DFT results

Calculations on NiPdCu2 (P4/mmm) with r²SCAN yield a largest magnetic moment from the spin density integrated over an atomic sphere of 0.52 Bohr magnetons.